Simulation summary

r²SCAN ΔSCF on r²SCAN+rVV10 geometries gives a Cl atom (bonded to Si, and to Ga of the surface) of intact adsorbed SiHCl3 on bare amorphous InGaZnO4 substrate (at a coverage of 0.86/nm²) (remark: not checked against measurements; one small patch, and a learned potential made the glass; partly dissociated, with a bond stretched by over 18%; at best metastable, as a reacted form is lower) a core-level Cl 2p3/2 binding-energy shift (relative to Cl bonded to Si in gaseous SiHCl3) of -1.37 eV, an initial-state part of the Cl 2p3/2 shift (relative to Cl bonded to Si in gaseous SiHCl3) of 0.26 eV and a final-state (screening) part of the Cl 2p3/2 shift (relative to Cl bonded to Si in gaseous SiHCl3) of -1.63 eV.
r²SCAN on r²SCAN+rVV10 geometries predicts that a Pd atom (bonded to 4 O) of gaseous bis(hexafluoroacetylacetonato)palladium (Pd(hfac)2) (free gas-phase molecule) has a Bader charge of Pd (ground state) of 0.98 e and a Bader charge of Pd (with the core hole, counting its charge) of 1.12 e.
r²SCAN+rVV10 gives a single W adatom at a triangular-microfacet step edge (B step) on the (111) face of Pt (remark: this method missed its lab check on barriers; the adatom is metastable, as it's lower once it enters or rearranges the surface; the slab's magnetism may be an artefact) a hopping barrier on the upper terrace of 0.342 eV, a hopping barrier along the step's foot of 0.627 eV, a barrier for descending the step by a hop, from its upper edge of 1.171 eV, a Ehrlich-Schwoebel barrier by a hop (descent saddle less terrace saddle) of 0.892 eV, a barrier for descending the step by exchange, from its upper edge of 0.173 eV and a Ehrlich-Schwoebel barrier by exchange (descent saddle less terrace saddle) of -0.106 eV.
r²SCAN+rVV10 gives Pt_2 cluster on the clean TiN(100) surface (most favorable lying-down configuration) a shortest Pt-Pt distance within the cluster of 2.54 Å, a shortest distance to a surface Ti atom of 2.57 Å, a net Bader charge on the cluster of -1.23 e, a net Hirshfeld spin moment on the cluster of 0.6 μB and an adhesion energy against the free cluster frozen in this shape (positive if bound) of 6.02 eV.
DFT-r2SCAN predicts that slip by 1/2[110] on (001) in MgO [Fm-3m] (between atomic planes 2.10 Å apart) has a slip vector length of 2.973 Å.
DFT-r2SCAN predicts that Cl on O's site in amorphous In-Zn oxide (In:Zn = 1:2) (charge +1, as a chloride ion, with Cl bonded to Zn at 2.32 Å, In at 2.47 Å, In at 2.90 Å) (remark: a learned potential made the glass) has a highest harmonic wavenumber of the defect's atoms, with the host held of 252 cm-1 and a Bader charge of that Cl of -0.62 e.
ωB97X-D3(BJ) gives the gas-phase ligand exchange Ir(hfac)(CO)2 + AlH3 → IrH(CO)2 + AlH2(hfac) (hfac: hexafluoroacetylacetonate) a transition-state entropy at 298 K and 1 bar (relative to the separated reactants, singlet path, step 2 of 2) of -154.2 J/(mol K) and a zero-point contribution to the transition-state enthalpy (relative to the separated reactants, singlet path, step 2 of 2) of 11.2 kJ/mol.
r²SCAN+rVV10 predicts that the band of the symmetric C-H stretch of CH3 bonded to Si (3 modes per cell) at the reacting site after the step O-H* + SiMe3Cl → O-SiMe3* + HCl on α-Al2O3(0001) (hydroxylated, bridging OH: 15.3 nm⁻²) (simulation cell of 1.4 nm²) (remark: not checked against measurements; the product may have lower forms) has an infrared intensity (per cell, field normal to the surface) of 8.9 km/mol.
ωB97M-V without VV10//ωB97X-D3(BJ) predicts that gaseous SnMe (name: methyltin) (remark: not checked against measurements) has a mean static electronic polarizability of 9.97 Å³.
DFT-HSE06 gives a C atom (bonded to 3 Si at 1.83 to 1.84 Å; 0.0 Å from the defect's centre; 1.0 Å into the 4H-SiC from the interface at the C face (000-1) of 4H-SiC) at a C dangling bond (backed by three Si) (charge 0; spin moment 1 μB; 1.0 Å into the 4H-SiC from the interface at the C face (000-1) of 4H-SiC) in a stack of 4H-SiC/SiO2 heterostructure formed on the polar faces (model no. 3) (remark: one small model of the interface) an intrinsic-atomic-orbital (IAO) charge of C (ground state) of -0.83 e.
PBEsol on r²SCAN+rVV10 geometries predicts that a wurtzite Al0.67Sc0.33N(0001) thin-film capacitor with its top and bottom Pt(111) electrodes shorted together (8 cation planes thick, ordered alloy with zigzag chains of the rarer cation, fcc Pt strained to fit the film, abrupt single-domain model, with 1/3 N added for each outermost cation at its top interface, polarized away from the top interface) (remark: not checked against measurements) has a shift of the top interface's electron barrier from the stoichiometric interface's of 0.35 eV.
r²SCAN+rVV10 predicts that the reaction Si-C + H2O → Si-OH + H-C of one molecule with one Si-C bond in amorphous SiOCN with 11 at.% H (Si40O40N18C10H14 model) (at one 1.88 Å bond picked as typical, with the attacked Si bonded to 2 O, 1 N and 1 C, and the leaving C to 4 Si at angles of 105°, 111° and 122° to the bond) (remark: the glass is a bond-switching model) has a zero-point correction to the energy of the molecule beside the bond before it reacts (relative to the free gas and the empty glass) of 0.08 eV and a zero-point correction to the transition-state energy (relative to the free gas and the empty glass) of -0.04 eV.
r²SCAN+rVV10 gives a full inhibitor layer of trimethoxy(phenyl)silane (bound by SiPh(OMe)3 → SiC9H13O3* + ½ H2) on clean Mo(110) surface (1.54 nm² periodic slab, molecular surface concentration 1.3 nm⁻²) (remark: this method missed its lab check on layers' densities and losses) a mean reaction energy per molecule of -4.20 eV and a reaction energy of putting back the most weakly held molecule of -4.06 eV.
ωB97M-V//ωB97X-D3(BJ) predicts that gaseous AlFCl (name: chlorofluoroaluminium) has a Al 3s share of the extra electron's orbital in the relaxed anion of 58 %, a Al 3p share of the extra electron's orbital in the relaxed anion of 17 %, a Cl 3p share of the extra electron's orbital in the relaxed anion of 13 %, a F 2p share of the extra electron's orbital in the relaxed anion of 5 %, a share of the extra electron's orbital in the relaxed anion that lies outside the free atoms' occupied shells of 7 % and a root-mean-square radius of the extra electron's orbital in the relaxed anion of 1.9 Å.
r²SCAN+rVV10 gives an unsupported (100) nanosheet comprising 6 cationic layers of m-Hf0.5Zr0.5O2 (P21/c) (alternately stacked hafnium and zirconium planes, uncoated) (remark: not checked against measurements) an effective coordination number in cation layer 1 (counted from the surface, mean of both faces) of 5.2, an effective coordination number in cation layer 2 (counted from the surface, mean of both faces) of 6.7 and an effective coordination number in cation layer 3 (counted from the surface, mean of both faces) of 6.8.
DFT-r2SCAN gives H at an interstitial site in a-In2O3 (charge -1, hydroxyl O bonded to In at 2.23, 2.38 and 2.59 Å, next O at 1.88 Å from H) (remark: a learned potential made the glass; this method's wavenumbers just missed their lab check) a harmonic O-H stretch wavenumber of 3334 cm-1, a O-H bond length of 0.986 Å and a Bader charge of H of 0.59 e.
DFT-PBEsol gives perovskite SrTiO3 with 4 Ba for Sr in 8 formula units (one quasi-random cell, (001) film at 0% biaxial strain, space group Cc, pseudocubic axes a ≤ b) (remark: not checked against measurements; for one orientation of the dopants) a lattice constant a of 3.941 Å, a lattice constant b of 3.941 Å, a lattice constant c of 3.943 Å, a volume per formula unit of 61.24 Å³, a mean bond angle at the anions that join octahedra of 173.8 degrees and a largest deviation of a cell angle from 90° of 0.1 degrees.
ωB97M-V/SMD//B3LYP-D4 predicts that the first transition state in the aqueous cleavage of the Si-C bond of SiF3-CH3 (a cluster model of a low-k organosilicate) by HF (3 further explicit waters, etchant at 1 mol/L, associative path; at this point: Si-F forms and 2 H transfers) has a Si-C Wiberg bond order (bond to the leaving group) of 0.84, an intrinsic atomic orbital charge on the central Si of 1.98 e, an intrinsic atomic orbital charge on the leaving C of -0.94 e and a Si-F Wiberg bond order (forming bond) of 0.17.
ωB97M-V/SMD//B3LYP-D4 predicts that the intermediate in the aqueous cleavage of the Si-C bond of Si(OH)F2-CH3 (a cluster model of a low-k organosilicate) by HF (3 further explicit waters, etchant at 1 mol/L, associative path; at this point: adduct) has a Si-C Wiberg bond order (bond to the leaving group) of 0.80, an intrinsic atomic orbital charge on the central Si of 1.94 e and an intrinsic atomic orbital charge on the leaving C of -0.94 e.
LAK on r²SCAN geometries gives an O atom (bonded to 2 In and 1 Ga; 3.54 Å from the defect) at an O vacancy (charge 0; the missing O was bonded to 1 In and 2 Ga; nearest metals Ga at 2.0 Å, In at 2.1 Å, Ga at 2.3 Å, In at 2.4 Å and In at 3.2 Å) in amorphous In-Ga oxide (In:Ga = 2:1) (remark: such values missed their lab check; a learned potential made the glass) a quadrupole coupling C_Q of ¹⁷O of 4.79 MHz.
DFT-r2SCAN predicts that an O atom (bonded to 2 In and 2 Zn; 2.80 Å from the defect) at an O vacancy (charge 0; the missing O was bonded to 2 In and 2 Zn; nearest metals In at 1.7 Å, Zn at 2.2 Å, In at 2.4 Å, Zn at 2.6 Å and Zn at 3.3 Å) in non-crystalline In-Zn oxide of metal composition In:Zn = 2:1 (remark: such values missed their lab check; a learned potential made the glass) has a quadrupole coupling C_Q of ¹⁷O of -2.57 MHz and a field-gradient asymmetry η of 0.49.
RPBE//rev-vdW-DF2 gives ZnCl2 adsorbed on Ni(111) (remark: the same calculation in rev-vdW-DF2 missed its lab check; some starts fell apart, so it may be short-lived) an adsorption energy (negative if bound) of -0.55 eV and a formation energy (against Zn(s), HCl(g) and H2(g)) of -1.61 eV.
scalar-relativistic PBE0 gives an isolated neutral F–Tl atom pair (lowest-energy electronic solution found, vs. two non-interacting atoms) (remark: not checked against measurements) an interaction energy (0.25 Å apart) of 7057.3 eV, an interaction energy (0.3 Å apart) of 4542.4 eV, an interaction energy (0.35 Å apart) of 3060.6 eV, an interaction energy (0.4 Å apart) of 2145.5 eV, an interaction energy (0.45 Å apart) of 1544.8 eV and an interaction energy (0.5 Å apart) of 1130.5 eV.
ωB97M-V/SMD//B3LYP-D4 predicts that the H2SO4-promoted aqueous-phase hydrolysis of the Si-O linkage in the Si(OH)3-OSi(OH)3 cluster representing SiO2 (microsolvated by 3 additional H2O, c(preassociated etchant) = 1 mol/L, associative path) (remark: this method missed its lab check; in ωB97M-V/SMD it lies below a neighboring minimum, so is no barrier from that side) has a Gibbs energy of the first transition state relative to the separated reactants (Si-O forms, 25 °C) of 54.0 kJ/mol.
DFT-r2SCAN predicts that regular Hf-O bonding site near the all-amorphous interface of HfO2 on SiO2 (2.1 Å into the amorphous HfO2 from interface 1, total charge 0, reaction: Hf-O + HF → Hf-F + H-O) (remark: one path at one site in one model; only H's modes are counted, with one too many at the saddle; not checked against measurements) has a zero-point correction to the forward barrier (with hydrogen) of 0.019 eV, a zero-point correction to the forward barrier (with deuterium) of 0.013 eV, a zero-point correction to the reverse barrier (with hydrogen) of -0.008 eV, a zero-point correction to the reverse barrier (with deuterium) of -0.005 eV, a zero-point correction to the reaction energy (with hydrogen) of 0.026 eV and a zero-point correction to the reaction energy (with deuterium) of 0.019 eV.
HSE06 (relaxed in HSE06) gives interstitial hydrogen in amorphous indium gallium zinc oxide (In:Ga:Zn = 2:1:2) (161-atom model no. 1, EF = E_CBM, chemical potential from ½H2) (remark: a learned potential made the glass; the activation energy is too high, to judge by measurements) a lowest formation energy plus long-range migration barrier (charge +1) of 0.17 eV.
harmonic transition-state theory on RPBE//rev-vdW-DF2 gives the elementary step CH2N* + * → HCN* + H* on Co(0001) a log10 of the forward rate constant in s⁻¹ (200 °C) of 4.8, a log10 of the forward rate constant in s⁻¹ (300 °C) of 6.3, a log10 of the forward rate constant in s⁻¹ (400 °C) of 7.3 and a log10 of the backward rate constant in s⁻¹ (300 °C, per site at unit coverages) of 4.4.
r²SCAN+rVV10//rev-vdW-DF2 gives W(110) with an adlayer of N atoms (A = 1.14 nm²) a mean formation energy per adsorbate (0.9 per nm², against N2(g)) of -2.17 eV, a mean formation energy per adsorbate (5.3 per nm², against N2(g)) of -2.18 eV, a mean formation energy per adsorbate (7.0 per nm², against N2(g)) of -2.16 eV, a mean formation energy per adsorbate (8.8 per nm², against N2(g)) of -1.99 eV, a mean formation energy per adsorbate (10.5 per nm², against N2(g)) of -1.80 eV and a mean formation energy per adsorbate (12.3 per nm², against N2(g)) of -1.63 eV.
RPBE//r²SCAN+rVV10 gives the etch reaction YF3(s) + HNMe2(g) → YF2(NMe2)(g) + HF(g) of YF3(s) [Pnma] (remark: only r2SCAN+rVV10 has a lab check's verdict) an overall reaction energy per atom removed of 4.01 eV.
r²SCAN+rVV10 predicts that an unsupported (111) nanosheet comprising 5 cationic layers of orthorhombic Pca21-ZrO2 (polarization along c, HCl adsorbed on both sides, 3 per side per 46 Å² surface cell) (remark: not checked against measurements; it may have no barrier to the lower form; only metastable) has a polar displacement in the film's middle as a share of the bulk's (along the bulk's direction) of 74 %, a polar displacement of the cations relative to the anions in the film's middle (in-plane magnitude) of 0.212 Å and a polar displacement of the cations relative to the anions in the film's middle (toward the positive face) of 0.069 Å.
RPBE//rev-vdW-DF2 gives the elementary step SiH2* + * → SiH* + H* on Ru(0001) an activation barrier from the adsorbed reactant of 0.03 eV.
rev-vdW-DF2 gives the reaction HBr* → Br* + H* on Si-terminated C54-TiSi2(111) precovered with 8.8 Br per nm² (A = 1.36 nm²) (remark: this method missed its lab check on clean surfaces' barriers; the layer has a lower arrangement that the search missed; the surface itself rearranges; the layer rearranges into a higher form than its reference, and a lower one may exist; the search may have missed a lower arrangement of the layer; may include a further rebuilding of the surface; the layer is metastable; the clean surface's value is doubtful) an energy of the transition state less that on the clean surface, both relative to the gas of 0.90 eV.